[an independent-particle absorption spectrum (r²SCAN+U)] crednerite CuMnO₂: theoretical maximum solar cell efficiency for a film 100 nm thick = 19.0 %
[r²SCAN with independent particles and G0W0's gap] Mg3Te2Se (Cc): theoretical maximum solar cell efficiency for a film 100 nm thick = 0.0 %
[an independent-particle absorption spectrum (r²SCAN+U)] A-site-ordered perovskite NdCu₃Fe₄O₁₂: theoretical maximum solar cell efficiency for a film 100 nm thick = 28.3 %
[an independent-particle absorption spectrum (r²SCAN+U)] Mg₃Cr₂O₇ (Cmc2₁, orthorhombic): theoretical maximum solar cell efficiency for a film 100 nm thick = 20.8 %